Computed values

| formula | symmetry | case | theory | remark | work function Φ [eV] |
|---|---|---|---|---|---|
| Y<sub>2</sub>PtIn | - | (110) slab, ca. 10 Å thick, in the ordered crystal's own setting, outermost In sites occupied by Al | GGA-PBEsol | - | 3.4 |
| TiCr<sub>3</sub>Te<sub>8</sub> | R-3m, rhombohedral | two-dimensional crystal, 2 ML | rev-vdW-DF2 | - | 5.2 |
| La<sub>2</sub>FeCoCGe<sub>2</sub> | Cm, monoclinic | (010)-oriented surface, film thickness 8.0 Å | HSE | - | 3.8 |
| La<sub>2</sub>Sb | P4/nmm, tetragonal | (100)-oriented surface, film thickness 9.2 Å | v2-sregTM | - | 3.0 |
| Ni<sub>2</sub>CuAl<sub>4</sub> | R3m, rhombohedral | (11-20)-oriented surface, film thickness 5.5 Å | DFT-LDA | - | 4.5 |
| Pd<sub>3</sub>AuSn<sub>6</sub> | R-3m, rhombohedral | (11-20)-oriented surface, film thickness 8.8 Å | HSE | - | 4.5 |
| Ta6Al7 | R-3m | (10-11) surface, 13.1 Å film | HISS | - | 4.0 |
| ScZr<sub>2</sub>Zn<sub>3</sub> | P4/mmm, tetragonal | (110)-oriented surface, film thickness 9.3 Å | r²SCAN | - | 4.0 |
| CaAu2AgAl2 | P-3m1 | (10-10) surface, 7.7 Å film | TM | - | 4.2 |
| MgPdGa | P-62m | (10-10) surface, 21.3 Å film | SOGGA | - | 4.3 |
| MgZrZn<sub>2</sub> | - | (110) slab, approximately 12 Å thick, with Li on the outermost Mg sites | DFT-LDA | - | 3.8 |
| Sr2Ni3 | P-3m1 | (10-10) surface, 10.5 Å film | GGA-PBEsol | doubtful: the cells may be in different spin or electronic states, so their differences needn't come from the stated change | 3.0 |
| RuPt | P4/nmm, tetragonal | (110)-oriented surface, film thickness 5.7 Å | BEEF-vdW | - | 5.4 |
| V<sub>3</sub>Te<sub>2</sub> | I4/mmm, tetragonal | two-dimensional crystal, 3 ML | MS-PBEl | - | 3.9 |
| Pt<sub>2</sub>Pd<sub>3</sub>Cu | P4/mmm, tetragonal | (110)-oriented surface, film thickness 5.8 Å | vdW-DF3-opt2 | - | 5.5 |
| Sr2Ti2Bi2OF2 | I4/mmm | (100) surface, 6.1 Å film | GGA-PBEsol | - | 3.0 |
| TiSn<sub>3</sub>S<sub>2</sub>Se<sub>6</sub> | Cm, monoclinic | two-dimensional crystal, 2 ML | DFT-LDA | - | 6.1 |
| CrCo2Ge | Fm-3m | (110) surface, 8.0 Å film | r²SCAN | doubtful | 4.5 |
| Mg<sub>2</sub>Ga<sub>2</sub>Al<sub>3</sub> | C2/m, monoclinic | (100)-oriented surface, film thickness 9.4 Å | DFT-LDA | - | 4.1 |
| RuIr8 | - | (110) film, about 12 Å thick ({100} on the underlying cubic axes), with Co for the outermost Ir | HISS | doubtful: the result may owe much to the strain of another method's geometry | 3.3 |
| Mn<sub>3</sub>Pt<sub>2</sub>Ni<sub>5</sub> | Pmmm, orthorhombic | (110)-oriented surface, film thickness 6.3 Å | GGA-PBEsol | - | 5.1 |
| MgScIr2Ga2 | - | (11-20) film, about 9 Å thick, with Al for the outermost Ga | vdW-DF-cx | - | 4.2 |
| Zr<sub>3</sub>ZnIn<sub>2</sub> | P4/mmm, tetragonal | (110)-oriented surface, film thickness 6.5 Å | DFT-LDA | - | 4.1 |
| Ag<sub>5</sub>Cu | Amm2, orthorhombic | (010)-oriented surface, film thickness 7.0 Å | r²SCAN | - | 4.2 |